* YIn3Ge4O14 (No. 166): DFT (PBEsol) formation energy from the elements -2.0 eV/atom
* ordered Mg0.8Hg0.2S (No. 166): MS-PBEl formation energy from the elements -1.1 eV/atom
* LaIrSn2 (No. 63): TM (remark: doubtful: it includes the strain energy of another functional's geometry) formation energy from the elements -0.8 eV/atom
* UAl2 (Fd-3m): PET-OMat-S (machine-learned potential) formation energy from the elements -0.2 eV/atom [expt.: formation enthalpy = -23.6 kcal/mol (298 K)]
* Ba4N2S (Fd-3m): r2SCAN meta-GGA formation energy from the elements -1.1 eV/atom
* TiWNi2Si2 (No. 11): PET-OMat-S (machine-learned potential) formation energy from the elements -0.6 eV/atom
* YTeSe2O (No. 129): mBEEF (remark: doubtful: it includes the strain energy of another functional's geometry) formation energy from the elements -1.7 eV/atom
* ZrTi2Pt (No. 40): MACE-MPA-0 (machine-learned potential) formation energy from the elements -0.5 eV/atom